At the GGA-PBEsol level, Cu₂CaO₄ (I4₁/a) shows a ΔH_f of -1.37 eV atom⁻¹.